r2SCAN+rVV10 predicts that Ba1 N1 (space group P1̄) has a net moment of 0.00 μB/atom. r2SCAN gives Co2 Mn1 Sc3 (space group P4/mmm) a net moment of 0.17 μB/atom. r2SCAN gives As1 Ba5 Ge2 (space group I4/mcm) a net moment of 0.00 μB/atom. r2SCAN+rVV10 gives Ca2 Pt1 Sb2 (space group C2/m) a net moment of 0.00 μB/atom. r2SCAN+rVV10 gives Bi1 Eu1 Li1 (space group Pnma) a net moment of 2.33 μB/atom. r2SCAN gives Ba1 Zn1 (space group Cmcm) a net moment of 0.00 μB/atom. r2SCAN+U+rVV10 predicts that Co2MnO6 (space group C2/m) has a net moment of 0.33 μB/atom. r2SCAN gives Al2 Ca5 N4 (space group Cmce) a net moment of 0.00 μB/atom. r2SCAN predicts that Al1 Ca3 Ge2 (space group Pnma) has a net moment of 0.00 μB/atom. r2SCAN predicts that Ba1 Ca3 Sr3 (space group R3̄) has a net moment of 0.00 μB/atom. r2SCAN predicts that C5 Ti8 (space group R3̄m) has a net moment of 0.00 μB/atom. r2SCAN gives F6 K1 Te1 (space group R3̄m) a net moment of 0.00 μB/atom. r2SCAN+rVV10 gives As1 S2 Sr4 (space group Cmcm) a net moment of 0.00 μB/atom. r2SCAN gives Mn2 N2 P1 Sr1 (space group P2₁) a net moment of 0.27 μB/atom. r2SCAN gives Ca6 F3 N2 O1 (space group C2/m) a net moment of 0.00 μB/atom. r2SCAN+rVV10 predicts that YCl (space group R-3m) has a net moment of 0.00 μB/atom. r2SCAN+rVV10 predicts that Ba4RhS (space group C2/m) has a net moment of 0.00 μB/atom. r2SCAN+rVV10 gives Ba6 Br3 Rh1 S2 (space group C2/m) a net moment of 0.00 μB/atom.